DFT results

At the optB88-vdW//rev-vdW-DF2 level, the reaction CH3C(CH)CH3* → CH3C(C)CH3* + H* on Mo/N-terminated β-Mo2N(001) (remark: not checked against measurements) shows a reaction energy (each species adsorbed separately) of -0.41 eV. At the HISS + one-dimensional multiphonon theory with HSE06 coupling level, the Ir_Si defect in α-quartz silica (spin magnetic moments of 0 and 1 μB in charge states +1 and 0, respectively, metastable in charge state 0) (remark: such values missed their lab check badly, and real capture can be far faster) shows a direct multiphonon capture cross-section at 300 K (hole capture at charge 0) of 3.6e-20 cm². At the PBEsol on rescaled r2SCAN geometries level, a freestanding 1.19-nm-diameter nanowire oriented along the [100] direction of orthorhombic nickel monosilicide (Pnma) (modeled as a periodic Ni24Si24 cell of 48 atoms) (remark: this method missed its lab check on elements' work functions) shows a work function of 4.76 eV. According to r2SCAN+rVV10, the reaction MoF6 → MoF5* + F* on bare cobalt(0001) (lateral cell area: 0.84 nm²) has a Mo-F distance at the transition state (a bond that the reaction breaks) of 2.58 Å, a lower bound on the transition state's imaginary frequency of 81 cm-1 and a zero-point correction to the transition-state energy (relative to the separated reactants) of -0.04 eV. According to DD-RSH-CAM, the Pt_C defect in cubic carbon (Fd-3m) (remark: not converged with the cell's size; spin-orbit coupling matters here, and is left out; less sure for a partly filled d or f shell; a charge may not be stable) has a transition level above valence band (-1/-2) of 5.46 eV and a transition level below conduction band (-1/-2) of 0.10 eV. At the HSE06 on r2SCAN geometries level, an O atom (bonded to 1 In and 2 Ga at 1.84 to 2.32 Å) in amorphous InGaO_x (In/Ga = 1/1) (non-defective cell, melt-quench realization 3) (remark: such values missed their lab check; a learned potential made the glass) shows a quadrupole coupling C_Q of ¹⁷O of 5.51 MHz. According to r2SCAN ΔSCF on r2SCAN+rVV10 geometries, an O atom (in ClMoO2; bonded to Mo, and to Zr of the surface) of the adsorbed product of the step O-H* + MoO2Cl2 → O-MoO2Cl* + HCl on hydroxyl-covered monoclinic ZrO2(001) with a bridging OH density of 7.5 × 10¹⁴ cm⁻² (0.93 nm⁻² coverage) (remark: not checked against measurements; the product may have lower forms) has a core-level O 1s binding-energy shift (relative to O bonded to Mo in gaseous MoO2Cl2) of -2.53 eV, an initial-state part of the O 1s shift (relative to O bonded to Mo in gaseous MoO2Cl2) of -1.01 eV and a final-state (screening) part of the O 1s shift (relative to O bonded to Mo in gaseous MoO2Cl2) of -1.52 eV. At the r2SCAN+rVV10 level, Hf(NEt2)4 adsorbed on Si(100)-(2×1), with one OH and one H on each dimer, and every OH on the same side of the row (non-dissociative adsorption, θ = 0.42 nm⁻²) (remark: at best metastable, as a reacted form is lower in r2SCAN+rVV10) shows a deformation energy of the surface of 0.20 eV, a deformation energy of the adsorbate of 0.14 eV, an interaction energy of the deformed adsorbate and surface of -1.40 eV and a nonlocal dispersion term of the adsorption energy of -0.73 eV. At the r2SCAN molecular dynamics level, one impact of a neutral 14.3 eV Xe atom on bare Pt(111) slab (projectile launched 45° from the normal, aimed to miss one top-layer platinum atom by 1.34 Å and another by 1.03 Å, 0 K substrate, depths taken from the highest host atom, negative above it) (remark: one trajectory, not a mean) shows a depth of the projectile (at 1.3 fs) of -4.37 Å, a depth of the projectile (at 16.5 fs) of -3.87 Å, a depth of the projectile (at 30.6 fs) of -3.41 Å, a depth of the projectile (at 44.7 fs) of -2.95 Å, a depth of the projectile (at 59 fs) of -2.49 Å and a depth of the projectile (at 73.6 fs) of -2.05 Å. At the r2SCAN+rVV10//rev-vdW-DF2 level, the Ru(10-11) surface covered with Me-amd ligands (1.59 nm² cell, Me-amd: N,N'-dimethylacetamidinate) (remark: not checked against measurements) shows a mean formation energy per adsorbate (0.6 per nm², against CH4(g), NH3(g) and H2(g)) of 2.28 eV, a mean formation energy per adsorbate (1.3 per nm², against CH4(g), NH3(g) and H2(g)) of 2.39 eV, a mean formation energy per adsorbate (1.9 per nm², against CH4(g), NH3(g) and H2(g)) of 2.48 eV, a mean formation energy per adsorbate (2.5 per nm², against CH4(g), NH3(g) and H2(g)) of 2.55 eV, a mean formation energy per adsorbate (3.2 per nm², against CH4(g), NH3(g) and H2(g)) of 2.99 eV and a mean formation energy per adsorbate (3.8 per nm², against CH4(g), NH3(g) and H2(g)) of 3.23 eV. According to B2GP-PLYP-D3(BJ)//ωB97X-D3(BJ), the splitting of a free SiF3Cl molecule into neutral SiF2Cl and F fragments (remark: not checked against measurements) has a bond dissociation energy at 0 K of 6.83 eV. According to PBEsol + Boltzmann transport with a constant mean free path, B2 ZnSc (Pm-3m) (relaxed using the r2SCAN functional) (remark: not checked against measurements) has a transverse orbital magnetoresistance Δρ/ρ (averaged over three axes, with field times mean free path at 100 T nm) of 1.1 %, a transverse orbital magnetoresistance Δρ/ρ (averaged over three axes, with field times mean free path at 1000 T nm) of 21 %, a longitudinal orbital magnetoresistance Δρ/ρ (averaged over three axes, with field times mean free path at 100 T nm) of 0.35 % and a longitudinal orbital magnetoresistance Δρ/ρ (averaged over three axes, with field times mean free path at 1000 T nm) of 6.5 %. At the ωB97M-V//ωB97X-D3(BJ) level, the gas-phase dissociation Fe(dmbd)(CO)2⁻ → Fe(dmbd)(CO)⁻ + CO (dmbd: 2,3-dimethylbutadiene) (remark: not checked against measurements; a ground state's spin is unsure) shows a dissociation energy at 0 K of 1.77 eV. According to ωB97M(2) with measured sublimation enthalpies and rev-vdW-DF2's formation energy of the solid, the net deposition reaction Ti(C6H6)2 (g) + 2 SiH4 (g) -> TiSi2 (s) + 2 C6H6 (g) + 4 H2 (g) (remark: the same calculation in ωB97M-V missed its lab check) has a reaction enthalpy at 298 K of -2.08 eV. At the scalar-relativistic ωB97M-V level, the isolated neutral Kr–Pd diatomic system (lowest electronic state found, head-on collision, vs. center-of-mass energy) (remark: not checked against measurements) shows a distance of closest approach (at 1 eV) of 2.080 Å, a distance of closest approach (at 3 eV) of 1.895 Å, a distance of closest approach (at 10 eV) of 1.653 Å, a distance of closest approach (at 30 eV) of 1.409 Å, a distance of closest approach (at 100 eV) of 1.136 Å and a distance of closest approach (at 300 eV) of 0.905 Å. At the ωB97M-V/C-PCM//B3LYP-D4 level, aqueous-phase scission of the indium–antimony bond in InCl2(H2O)-SbH2 (a molecular model for InSb) by the OH⁻ ion (hydrolytic pathway, 1 M etchant, 3 added explicit waters) (remark: this method missed its lab check; no saddle was found, so a constrained structure stands in for it; includes the metal's uptake of water; the metal may hold too few waters) shows a Gibbs energy of the first transition state relative to the separated reactants (In-Sb breaks, 25 °C) of 46.9 kJ/mol. According to HSE06 on r2SCAN geometries, an In atom (bonded to 6 O at 2.11 to 2.39 Å) in a-InGaZnO4 (cooling rate 270 K/ps) (non-defective cell, melt-quench realization 3) (remark: such values missed their lab check, which had only other elements; a learned potential made the glass) has a quadrupole coupling C_Q of ¹¹⁵In of -239 MHz. According to LC-ωPBE + transition-state theory with a kT/h prefactor, a C dangling bond (backed by three Si, a C adatom over a second-layer C) near the interface of nitrided SiO2 on the polar faces of 4H-SiC (0.5 Å into the amorphous SiO2 from interface 1, the Si face, (0001), of 4H-SiC against nitrided SiO2, total charge 0, reaction: C• + H2 → C-H + H) (remark: one path at one site in one model; the same calculation in HSE06 missed its lab check) has a log10 of the zero-point-corrected forward rate per second (at 125 °C) of 8.3, a log10 of the zero-point-corrected forward rate per second (at 400 °C) of 10.4, a log10 of the zero-point-corrected reverse rate per second (at 125 °C) of 5.8 and a log10 of the zero-point-corrected reverse rate per second (at 400 °C) of 8.9. According to r2SCAN-D4//ωB97X-D3(BJ), the MoFCl4 + F⁻ channel of DEA to gaseous MoF2Cl4 (remark: not checked against measurements) has a thermochemical threshold energy at 0 K of 0.06 eV. At the scalar-relativistic r2SCAN level, the isolated neutral Na–Ir diatomic system (classical trajectories on the repulsive branch of the lowest potential curve found, at the stated c.m. energy) (remark: not checked against measurements) shows a momentum-transfer cross section (at 100 eV) of 3.59 Å², a momentum-transfer cross section (at 300 eV) of 2.19 Å², a momentum-transfer cross section (at 1000 eV) of 1.13 Å² and a momentum-transfer cross section (at 3000 eV) of 0.567 Å². According to r2SCAN, hydrogen interstitial (H_i) in a-In-Ga-Zn-O with In:Ga:Zn = 1:2:1 (charge state q = +1, hydroxyl with r(O–Zn) = 2.06 Å, r(O–In) = 2.20, 2.32 Å and r(H···O) = 1.79 Å to the next O) (remark: a learned potential made the glass; this method's wavenumbers just missed their lab check) has a harmonic O-H stretch wavenumber of 3367 cm-1, a O-H bond length of 0.983 Å and a Bader charge of H of 0.59 e. At the r2SCAN+rVV10 level, a free-standing (101) slab of polar orthorhombic (Pca21) HfO2 with 8 cation layers (polar c axis, 1 O replaced by 2 Cl apiece on each surface per 36 Å² cell, faces labeled by the as-cut polarization) (remark: not checked against measurements; the film left that phase as it relaxed, and what it became depends on the search) shows an excess stress per face along the cell's 5.01 Å edge (positive if tensile) of -2.83 N/m, an excess stress per face perpendicular to the cell's 5.01 Å edge (positive if tensile) of 0.36 N/m and a magnitude of the shear excess stress per face along the cell's 5.01 Å edge of 0.03 N/m. At the scalar-relativistic LDA level, the isolated neutral Cu–In diatomic system (spin treatment: unrestricted, state: lowest found) (remark: unlike r2SCAN's) shows a net number of unpaired spins (0.45 Å apart) of 0.00 and a net number of unpaired spins (1.5 Å apart) of 0.00. According to rev-vdW-DF2, solid C2H8Br2Si2 (SMILES Br[SiH2]CC[SiH2]Br) (molecular crystal, space group Pbca, 4 formula units per primitive cell) (remark: this method missed its lab check on differences between like compounds; this functional's sublimation energies depend on the pseudopotentials) has a static sublimation energy (no vibrations) of 85.8 kJ/mol, a sublimation enthalpy at 298 K of 81.1 kJ/mol, an energy to separate the crystal into unrelaxed molecules of 89.0 kJ/mol and an energy change of a free molecule on relaxing from its shape in the crystal of -3.2 kJ/mol. According to B2GP-PLYP-D3(BJ)//ωB97X-D3(BJ), gaseous ZrF(NMe2) (name: (dimethylamido)fluorozirconium) (remark: not checked against measurements) has an anion vertical detachment energy of 0.72 eV. At the r2SCAN on r2SCAN+rVV10 geometries level, one Xe atom in OSG network (SiCOH) of composition Si22C22O33H66 with as many CH3 groups as silicon atoms (site of lowest insertion energy in one supercell, nearest atom of the unperturbed glass 2.68 Å from its center, tightest contact Xe–H 3.07 Å) (remark: not checked against measurements; the glass is a bond-switching model) shows a solution energy (from the free gas, negative if bound) of 0.01 eV. According to HSE06, interstitial W in BN (F-43m) has a distance from the W atom to its nearest neighbour, N (charge +3) of 1.84 Å, a distance from the W atom to its nearest neighbour, N (charge +2) of 1.86 Å, a distance from the W atom to its nearest neighbour, B (charge +1) of 1.89 Å, a distance from the W atom to its nearest neighbour, B (charge 0) of 1.89 Å and a distance from the W atom to its nearest neighbour, B (charge -2) of 1.88 Å. At the PBEsol on r2SCAN+rVV10 geometries level, cerium substituting for aluminum at the 180-degree domain wall on (11-20) in wurtzite AlN (armchair IDB, charge state q = +1, defect coverage of 1 per 107 Å² of domain wall) (remark: not checked against measurements; uncorrected for its images' field, which can attract the wall) shows a binding energy to the wall (positive if they attract) of 0.114 eV and a size of its energy difference between the two domains of 0.000 eV. According to r2SCAN, the Σ27 (115)[1-10] symmetric tilt grain boundary in rock-salt TiN (remark: not checked against measurements) has a work of separation of 1.87 J/m². According to r2SCAN-D4/SMD//B3LYP-D4, the aqueous cleavage of the Si-O bond of Si(CH3)-O at a corner of the cage Si4O6, whose other corners bear H (a cluster model of a low-k organosilicate) by H3PO4 (with 3 extra explicit water molecules and 1 M etchant, via an associative route) (remark: this method missed its lab check; the change with temperature is unreliable) has a log10 of the Eyring rate per bond in s⁻¹ (80 °C, 1 mol/L of etchant) of 1.9 and a log10 of the Eyring rate per bond in s⁻¹ (160 °C, 1 mol/L of etchant) of 1.9. According to HSE06, tetragonal (P42/nmc) HfO2 with Al on 12.5% of the cation sites and compensating vacancies on 3.12% of the O sites, with the dopants clustered on neighbouring sites (Hf28Al4O62 cell at its equilibrium lattice parameters) (remark: not checked against measurements; the tetragonal cell is distorted, and is tetragonal only on average) has a shortest edge of the pseudocubic cell of 5.038 Å, a middle edge of the pseudocubic cell of 5.054 Å and a longest edge of the pseudocubic cell of 5.225 Å. According to r2SCAN + a Boltzmann size-effect model, rock-salt tin arsenide (J ⟂ [10-1] within the (111) surface plane, single crystal, Fuchs-Sondheimer-type diffuse surfaces with p = 0) (remark: not checked against measurements; its bulk resistivity comes from a calculation that missed its lab check; the phonons aren't converged) has a square-wire resistivity at 295 K (5 nm wide) of 31.7 μΩ cm, a square-wire resistivity at 295 K (10 nm wide) of 20.1 μΩ cm and a square-wire resistivity at 295 K (20 nm wide) of 14.4 μΩ cm.